Calculated properties

[PBE0-D3(BJ)//ωB97X-D3(BJ)] the gas-phase dissociative ionization e⁻ + P(iPr)Cl2 → P(iPr)Cl⁺ + Cl + 2 e⁻ (remark: not checked against measurements): thermochemical threshold at 0 K = 11.32 eV
[transition-state theory on HSE06-D3(BJ)//r²SCAN+rVV10] methylated amorphous SiO2 (a model of SiOCH), with 2.8 Si-CH3 and 1.4 OH per nm², carrying the product of Ru(chd)(CO)3 → Ru(chd)(CO)2* + CO, reaction Ru(chd)(CO)2* + H2 → RuH(CO)2(chd·H)* (and then RuC8H10O2 leaves to the gas), 1.45 nm² supercell, gas pressure 10 Pa (remark: not checked against measurements; one patch of a glass that a learned potential made; the slab may have a lower form): log10 of the forward rate constant from the adsorbed state (s⁻¹) at 250 °C = 6.9
[r²SCAN-D4//ωB97X-D3(BJ)] the gas-phase ion-pair formation e⁻ + CHClI2 → CClI2⁺ + H⁻ + e⁻ (remark: not checked against measurements): thermochemical threshold at 0 K = 10.55 eV
[r²SCAN with HSE06 band edges] m-HfO2, B replacing O, Wyckoff position 4e, coordinated by 3 Hf and 1 O at 2.19 Å on average, Δμ_i = 0 for all elements (elemental references) (remark: an unsure finite-size correction; not checked against measurements): E_form (E_F at midgap) = 6.12 eV, ground-state defect charge for E_F − E_V = E_g/2 = 5 e